DFT results

* Hf2Si (I4/mcm), Ag substituting for Hf, 1 in 16: OFR2 (remark: doubtful: it includes the strain energy of another functional's geometry) substitution energy 2.47 eV